{"compound": "amorphous indium gallium zinc oxide with an atomic ratio of In:Ga:Zn = 3:2:1", "system": "In atom (bonded to 6 O at 2.12 to 2.27 Å), defect-free, melt-quenched sample 2", "method": "LAK on r2SCAN geometries", "remark": "such values missed their lab check, which had only other elements; a learned potential made the glass", "quadrupole coupling C_Q of ¹¹⁵In [MHz]": 155}
{"compound": "polar orthorhombic (Pca21) Hf0.5Zr0.5O2 with In on 12.5% of the cation sites and Nb on 12.5% of the cation sites", "system": "no applied stress, one quasirandom Hf12Zr12In4Nb4O64 supercell, single-domain homogeneous reversal, Pbcm-mediated, O crossing from one side of the cation planes to the other", "method": "r2SCAN+rVV10", "volume per cation site (at the transition state) [Å³]": 32.70, "calculated band gap (at the transition state) [eV]": 3.55}
{"compound": "zirconium oxide Zr3O", "space_group": "R32", "system": "after r2SCAN structural relaxation", "method": "HSE06 + Boltzmann transport with a constant mean free path", "remark": "not checked against measurements", "transverse orbital magnetoresistance Δρ/ρ (averaged over three axes, with field times mean free path at 100 T nm) [%]": 4.9, "transverse orbital magnetoresistance Δρ/ρ (averaged over three axes, with field times mean free path at 1000 T nm) [%]": 110, "longitudinal orbital magnetoresistance Δρ/ρ (averaged over three axes, with field times mean free path at 100 T nm) [%]": 2.3, "longitudinal orbital magnetoresistance Δρ/ρ (averaged over three axes, with field times mean free path at 1000 T nm) [%]": 36}
{"compound": "Lu-doped wurtzite GaN with Lu on 8.33% of cation sites", "system": "(0001)-oriented film at -3% biaxial strain, single Ga44Lu4N48 special quasirandom structure, lowest unconstrained polarization-switching path found for 48 formula units", "method": "HSE06 on r2SCAN+rVV10 geometries", "calculated band gap (at the transition state) [eV]": 3.33}
{"compound": "bare (-111) surface of monoclinic ZrO2", "system": "Cl atom (bonded to O of the surface) of reacted Cl2 (split into Cl (on O) and Cl (on Zr)), coverage = 0.75/nm2", "method": "r2SCAN on r2SCAN+rVV10 geometries", "remark": "other products may be lower", "Bader charge of Cl (ground state) [e]": 0.18}
{"compound": "amorphous indium gallium zinc oxide with an atomic ratio of In:Ga:Zn = 1:3:2", "system": "O atom (bonded to 1 In and 2 Ga; 2.62 Å from the defect) at an O vacancy holding one H (charge -1; as H on metal; the missing O was bonded to 2 In and 1 Ga; nearest metals In at 1.4 Å, In at 1.8 Å, Ga at 2.3 Å, Zn at 3.4 Å and Zn at 3.4 Å)", "method": "r2SCAN meta-GGA", "remark": "such values missed their lab check; a learned potential made the glass; metals trap two of the electrons, and in HSE06 such forms are almost never as stable as charge +1", "quadrupole coupling C_Q of ¹⁷O [MHz]": -6.18, "field-gradient asymmetry η": 0.84}
{"compound": "polar Pca2₁ phase of Hf0.5Zr0.5O2 with 6.25 cat.% Eu and compensating vacancies on 1.56% of O sites", "system": "fully relaxed Hf15Zr15Eu2O63 supercell, one special quasi-random structure", "method": "HSE06 hybrid DFT", "remark": "not checked against measurements", "lattice constant a [Å]": 5.277, "lattice constant b [Å]": 5.067, "lattice constant c [Å]": 5.106}
{"compound": "isolated Na⁰–Lu⁰ atom pair", "system": "spin treatment: unrestricted, state: lowest found", "method": "scalar-relativistic r2SCAN", "net number of unpaired spins (0.6 Å apart)": 0.00, "net number of unpaired spins (0.7 Å apart)": 2, "net number of unpaired spins (1.4 Å apart)": 2, "net number of unpaired spins (1.5 Å apart)": 2, "net number of unpaired spins (1.6 Å apart)": 2, "net number of unpaired spins (1.8 Å apart)": 2}
{"compound": "the reaction Ir(cyclo[CCH2CH2CHCHCH2CH2CH])* → Ir* + cyclo[CCH2CH2CHCHCH2CH2CH]* on Ir(211)", "method": "rev-vdW-DF2", "remark": "this method puts whole depositions too far uphill", "reaction energy (each species adsorbed separately) [eV]": 0.36}
{"compound": "BaTiO3 (perovskite)", "system": "R3m, fully optimized at zero pressure, pseudocubic axes ordered a ≤ b ≤ c, single-domain fixed-cell response at 0 K", "method": "DFT-LDA", "remark": "the same calculation in r2SCAN+rVV10 missed its lab check; seems to include a switch that may be irreversible; the cell is polar, so this may be a frozen ferroelectric's response", "permittivity between fields of ±1 MV/cm (along b)": 259, "polarization induced by 1 MV/cm (along b, in the stiffer sense) [μC/cm²]": 5.69, "energy density stored at 1 MV/cm (along b, in the stiffer sense) [J/cm³]": 2.58, "polarization induced by 1 MV/cm (along b, in the softer sense) [μC/cm²]": 40.07, "energy density stored at 1 MV/cm (along b, in the softer sense) [J/cm³]": 3.24}
{"compound": "amorphous indium gallium zinc oxide with an atomic ratio of In:Ga:Zn = 2:1:2", "system": "O atom (bonded to 2 In and 2 Zn; 2.72 Å from the defect) at an O vacancy (charge +2; the missing O was bonded to 2 In, 1 Ga and 1 Zn; nearest metals Ga at 2.1 Å, Zn at 2.4 Å, In at 2.4 Å, In at 2.6 Å and Ga at 3.2 Å)", "method": "r2SCAN meta-GGA", "remark": "such values missed their lab check; a learned potential made the glass", "quadrupole coupling C_Q of ¹⁷O [MHz]": -2.29, "field-gradient asymmetry η": 0.80}
{"compound": "H interstitial in low-density amorphous InGaZnO4 (4.75 g/cm³)", "system": "Δμ = 0 relative to ½H2, E_F = CBM, sample 2 with 168 atoms", "method": "r2SCAN meta-GGA", "remark": "a learned potential made the glass; not checked against measurements; includes a lasting rearrangement of the glass", "formation energy at the most stable site (charge -1, as a hydroxyl beside two trapped electrons) [eV]": -0.44}
{"compound": "the reaction Rh(acac)* → Rh(CH3C(O)CHC(CH2)O)* + H* on Si-terminated MnP-type RhSi(011) (axes b < a < c)", "system": "acac: acetylacetonate", "method": "RPBE//rev-vdW-DF2", "remark": "this method puts whole depositions too far uphill", "reaction energy (each species adsorbed separately) [eV]": 0.42}
{"compound": "distorted-rutile niobium dioxide", "space_group": "I41/a", "system": "S-for-O substitution, 16f Wyckoff site, 3 Nb neighbours, mean distance 2.04 Å", "method": "r2SCAN with HSE06 band edges", "remark": "a lower state may be missing; a further charge may be stable", "only stable charge [e]": 0.00}
{"compound": "one Nb atom on free-standing pristine monolayer 1T-ZrS2", "system": "where it lands, in a periodic sheet of 48 atoms", "method": "r2SCAN+rVV10", "highest filled level relative to the vacuum (on the atom's side) [eV]": -5.40, "lowest empty level relative to the vacuum (on the atom's side) [eV]": -5.01}
{"compound": "amorphous Al2O3 with 7.2×10¹⁴ OH/cm²", "system": "reaction C6H4N3* + H2 → benzotriazole + H* at a full inhibitor layer of benzotriazole (bound by benzotriazole + OH* → C6H4N3* + H2O; 3.6 per nm²), 1.11 nm² periodic slab, gas held at 10 Pa", "method": "transition-state theory on optB88-vdW//r2SCAN+rVV10", "remark": "r2SCAN+rVV10 missed its lab check on layers' densities and losses; one patch of a glass that a learned potential made; other bonds change too; the slab has a lower form", "log10 of the reverse rate constant in s⁻¹ (250 °C)": 4.4, "Arrhenius activation energy of desorption of the gaseous product (250 °C) [eV]": 1.47, "log10 of the rate constant of desorption of the gaseous product in s⁻¹ (250 °C)": 4.0, "log10 of the reaction probability per collision (250 °C)": -19.8}
{"compound": "(11-20) 180° domain wall in wurtzite Al0.583Sc0.417N", "system": "armchair 180° wall, one random site decoration, 240 sites", "method": "r2SCAN on r2SCAN+rVV10 geometries", "remark": "not checked against measurements", "wall energy [mJ/m²]": 176, "mean barrier for the wall to move one step, held flat [mJ/m²]": 141}
{"compound": "gaseous Mo(cod)(CO)3", "system": "name: tricarbonyl(1,5-cyclooctadiene)molybdenum", "method": "ωB97M-V//ωB97X-D3(BJ)", "change in the cation's energy on relaxing from the neutral's geometry [eV]": -0.30, "change in the anion's energy on relaxing from the neutral's geometry [eV]": -0.19}
{"compound": "gaseous Mo(CO)4(OH2)", "system": "name: aquatetracarbonylmolybdenum", "method": "binary-encounter-Bethe (BEB) theory on Hartree-Fock orbitals with an ωB97M-V threshold", "remark": "not checked against measurements; Hartree-Fock's electronic state may differ from DFT's", "total electron-impact ionization cross section at 50 eV [Å²]": 16.6, "total electron-impact ionization cross section at 70 eV [Å²]": 18.2, "total electron-impact ionization cross section at 100 eV [Å²]": 18.4, "total electron-impact ionization cross section at 200 eV [Å²]": 15.5, "total electron-impact ionization cross section at 500 eV [Å²]": 9.56, "total electron-impact ionization cross section at 1000 eV [Å²]": 5.92}
{"compound": "hydrogen interstitial defect in a-In-Ga-O, In/Ga = 2/1", "system": "sample mean", "method": "HISS", "remark": "a learned potential made the glass; not checked against measurements; some of its traps are shallow in r2SCAN, and may ionise in a larger cell", "transition level below conduction band (+1/-1, between each charge's most stable site) [eV]": -0.50}
{"compound": "amorphous In-Ga-Zn oxide (In:Ga:Zn = 10:1:1)", "system": "O atom (bonded to 3 In and 1 Zn; 3.58 Å from the defect) at an O vacancy (charge 0; the missing O was bonded to 3 In; nearest metals In at 2.0 Å, In at 2.1 Å, In at 2.3 Å, In at 2.9 Å and Zn at 3.2 Å)", "method": "LAK on r2SCAN geometries", "remark": "such values missed their lab check; a learned potential made the glass; it may ionize in a larger cell", "quadrupole coupling C_Q of ¹⁷O [MHz]": 3.19}
{"compound": "isolated Cs⁰–Au⁰ atom pair", "system": "zero of energy at infinitely separated atoms, lowest electronic state obtained", "method": "scalar-relativistic ωB97M-V", "remark": "not checked against measurements", "interaction energy (0.9 Å apart) [eV]": 568.6, "interaction energy (1 Å apart) [eV]": 358.0, "interaction energy (1.1 Å apart) [eV]": 227.0, "interaction energy (1.2 Å apart) [eV]": 145.5, "interaction energy (1.3 Å apart) [eV]": 94.22, "interaction energy (1.4 Å apart) [eV]": 61.47}
{"compound": "TiB2/o-Hf0.5Zr0.5O2/TiB2 stack in short circuit ((001)-oriented Pca2_1 film, Ti-terminated (0001) electrodes)", "system": "film thickness 8 cation planes, chemically ordered alloy, AlB2-structured TiB2 strained in-plane to match the film, atomically sharp interfaces, single-domain state, P measured from cubic fluorite", "method": "TASK on r2SCAN+rVV10 geometries", "remark": "the same calculation in r2SCAN+rVV10 missed its lab check; a band edge is near the Fermi level in r2SCAN+rVV10, so carriers may spill into the film; includes any change in the interface's bonding", "change in the electron barrier on polarization switching (pointing away from the electrode minus toward it) [eV]": 0.89}
{"compound": "AlB2", "space_group": "P6/mmm", "method": "LAK", "remark": "not checked against measurements", "ballistic conductance per area (across the (0001) plane) [×10¹⁵ S/m²]": 1.02, "ballistic conductance per area (across the (10-10) plane) [×10¹⁵ S/m²]": 0.743, "ballistic conductance per area (across the (11-20) plane) [×10¹⁵ S/m²]": 0.708, "ballistic conductance per area (across the (10-11) plane) [×10¹⁵ S/m²]": 0.826, "ballistic conductance per area (mean over all planes) [×10¹⁵ S/m²]": 0.822}
{"compound": "amorphous indium gallium zinc oxide with an atomic ratio of In:Ga:Zn = 3:1:2", "system": "O atom (bonded to 2 In and 1 Ga; 3.07 Å from the defect) at an O vacancy holding one H (charge +1; as H on metal; the missing O was bonded to 1 In, 1 Ga and 2 Zn; nearest metals Ga at 1.7 Å, In at 2.2 Å, Zn at 2.9 Å, Zn at 3.0 Å and Zn at 3.0 Å)", "method": "HSE06 on r2SCAN geometries", "remark": "such values missed their lab check; a learned potential made the glass; includes a lasting rearrangement of the glass", "quadrupole coupling C_Q of ¹⁷O [MHz]": 4.59}
{"compound": "a free-standing (100) film of 6 cation layers cut from antipolar orthorhombic (Pbca) Hf0.5Zr0.5O2", "system": "indexed on a 10.0 × 5.2 × 5.1 Å cell, Hf and Zr in alternate planes, with 1 × (O replaced by NH) on each face per 27 Å² cell", "method": "HSE06 on r2SCAN+rVV10 geometries", "remark": "not checked against measurements; sensitive to the arrangement of H; the k-mesh can miss a band edge", "electron affinity (from the bulk band edge, mean of both faces) [eV]": 2.12}
{"compound": "BaOs2P2", "space_group": "I4/mmm", "system": "r2SCAN structure", "method": "r2SCAN+SOC + Boltzmann transport with a constant mean free path", "remark": "the same calculation in r2SCAN missed its lab check; so anisotropic that a polycrystal's value can lie far from the mean", "ordinary weak-field Hall coefficient at 295 K (negative if electron-like) (field along a) [×10⁻¹⁰ m³/C]": 2.82, "ordinary weak-field Hall coefficient at 295 K (negative if electron-like) (field along c) [×10⁻¹⁰ m³/C]": -0.704, "ordinary weak-field Hall coefficient at 295 K (negative if electron-like) (averaged over directions) [×10⁻¹⁰ m³/C]": 1.65}
{"compound": "electron-impact dissociative attachment of CH2FO gas forming HCHO and F⁻", "system": "parent molecule: fluoromethoxy radical", "method": "PBE0-D3(BJ)//ωB97X-D3(BJ)", "remark": "not checked against measurements", "thermochemical threshold energy at 0 K [eV]": -1.17}
{"compound": "SiI2N(CH3)2 adsorbed on Si-terminated C54-TiSi2(111)", "method": "r2SCAN+rVV10//rev-vdW-DF2", "remark": "the same calculation in rev-vdW-DF2 missed its lab check", "formation energy (against CH4(g), NH3(g), SiH4(g), HI(g) and H2(g)) [eV]": -1.32}
{"compound": "Be-doped wurtzite ZnO with Be on 8.33% of cation sites", "system": "fully relaxed Zn44Be4O48 supercell, one special quasi-random structure", "method": "DFT (PBEsol)", "remark": "not checked against measurements", "electromechanical coupling kt² [%]": 6.4}
{"compound": "the gas-phase dissociative ionization e⁻ + SiH3(StBu) → SiH3⁺ + StBu + 2 e⁻", "method": "r2SCAN-D4//ωB97X-D3(BJ)", "remark": "not checked against measurements", "thermochemical threshold energy at 0 K [eV]": 11.76}
{"compound": "isolated Ne⁰–Sb⁰ atom pair", "system": "spin treatment: unrestricted, state: lowest found", "method": "scalar-relativistic r2SCAN", "net number of unpaired spins (0.5 Å apart)": 1, "net number of unpaired spins (0.6 Å apart)": 1, "net number of unpaired spins (0.7 Å apart)": 1, "net number of unpaired spins (0.8 Å apart)": 1, "net number of unpaired spins (0.9 Å apart)": 1, "net number of unpaired spins (1 Å apart)": 1}